Computed values

ωB97M-V//ωB97X-D3(BJ) run on gaseous V(O)Me, name: methyloxovanadium finished: V 3d contribution to the orbital from which the electron is removed in vertical ionisation = 71 %, V 4s contribution to the orbital from which the electron is removed in vertical ionisation = 16 %, C 2p contribution to the orbital from which the electron is removed in vertical ionisation = 9 %, rms radius of the hole orbital for vertical ionization = 1.3 angstrom
TASK run on Si vacancy near the interface of HfO2/SiO2 on Si0.75Ge0.25(001) strained to Si, 1.7 Å into the Si0.75Ge0.25 from interface 1, the upper (001) face of Si0.75Ge0.25 against SiO2, at a site bonded to 1 Ge + 3 Si (remark: one site in one model; a metastable level in HSE06; a nearby site is lower; a lower state of another sort isn't counted; includes a wider rearrangement of the stack; not converged with the cell's size; the same calculation in HSE06 missed its lab check) finished: (-1/-2) charge transition level above the VBM of Si₀.₇₅Ge₀.₂₅ = 0.82 eV